Compound & System & Theory & Remark & Isotropic ¹³C hyperfine coupling a [MHz] & Axial ¹³C hyperfine coupling b (A∥ = a + 2b) [MHz] & Net spin on the atom (in its Voronoi cell) [electrons] \\
\hline
4H-SiC & pair made of a H interstitial and a Si antisite on the C site, 4H polytype, charge 0, spin 1/2, on the hexagonal site of C, about Cs symmetry, nucleus: C with 4 Si at 1.87 to 1.90 Å, 4.78 Å from the atom with the most spin & PBEsol on HSE06 geometries & this charge is never the stable one & 16.4 & 2.97 & 0.033 \\